K3In2Br5 in I4/mmm (-3.6% biaxial strain in the (100) plane, other dimensions held) was studied in PBEsol, where its mean electron mass equals 0.28 m_e.

Al4GaNP4 in Imm2 (-2% uniaxial strain along [001]) was studied in PBEsol, where its mean electron mass equals 0.19 m_e.

AgYSrSe3 in Cmcm (+1.5% biaxial strain in the (100) plane, other dimensions held) was studied in r2SCAN, where its mean electron mass equals 0.69 m_e.

Within r2SCAN, perovskite yttrium chromite (+0.8% uniaxial strain along [100]) (remark: not the ground state; doubtful: the result may have an error that comes from the set-up or the analysis) is found to have a mean electron mass of 1.60 m_e.